Simulation summary

When the (010) face of La3NOSe2 (space group C2/m) (terminated by La3NOSe2 over La3NOSe2, from the bulk band edges) is calculated with HSE06, the ionization energy is 4.67 eV.
We ran r²SCAN on the (21-30) face of SV (space group P6_3/mmc) (terminated by S over 2 V, S and S) and found that its position of filled surface states above the valence band edge is 0.17 eV, its empty surface state depth below EC is 0.45 eV and its directionally averaged tensile surface stress is 0.1 N/m.